DFT results

Within r²SCAN+rVV10, C2H6 adsorbed on bare Al(111) (coverage 0.91 per nm², intact) is found to have an adsorption-induced work function change of -0.08 eV.